DFT-HSE06 gives Cd4CsO2Rb3Se4 (P1, triclinic) a Rb–neighbour distance averaged over the 2 closest atoms of 2.990 Å.